Simulation summary

- Mn2Fe3Co2 (space group #12), (110) slab, 3.8 Å thin film: HSE06 calculated E_g 0.00 eV
- SrZrPdTe3 (space group #11): HSE06 calculated E_g 0.00 eV
- ScNi2B2C (scandium nickel borocarbide) (space group #139), (100) slab, 8.4 Å thin film: HSE06 calculated E_g 0.00 eV [lab value: bulk ScNi2B2C (I4/mmm): band gap 0 eV (a metal, no gap)]
- SrPb4SeS4 (space group #44): HSE06 calculated E_g 1.46 eV
- Ru2CoNiAl4 (space group #65): PBEsol calculated E_g 0.00 eV
- Ba2SrIn (space group I-4): MS-B86bl calculated E_g 0.00 eV
- La3NTeSe (space group P21/m), (110) surface, 3.8 Å film: r2SCAN (remark: doubtful: the gap is so narrow that the bands may be crossed or inverted) calculated E_g 0.03 eV
- TaNb2Mo3 (space group #38), (010) slab, 9.6 Å thin film: HSE12s calculated E_g 0.00 eV